Crystal  Case  Functional  Remark  A(¹¹B) principal value (smallest in magnitude) [MHz]  Intermediate-magnitude principal value of the ¹¹B hyperfine tensor [MHz]  Boron-11 HFC principal value (largest in magnitude) [MHz]  Core-polarization contribution to the ¹¹B isotropic hyperfine coupling constant [MHz]
hexagonal BN  N-on-B antisite (N$_{B}$), at the measured lattice, charge -1, spin 1/2, about Cs symmetry, nucleus: B with 3 N at 1.43 to 1.44 Å, 2.43 Å from the atom with the most spin, mean of 2 alike  HSE06  a lower, rearranged state exists; in a test radical the isotropic part was over 25% off the all-electron value  12.8  13.8  19.5  -1.07
w-AlN  B-B pair (B$_{Al}$–B$_{Al}$), charge -1, spin 1/2, about C1 symmetry, nucleus: B with 4 N at 1.52 to 1.72 Å, part of the defect, 3.79 Å from the atom with the most spin  HSE06  this charge is never the stable one; in a test radical the isotropic part was over 25% off the all-electron value  -0.40  0.40  -0.41  -0.02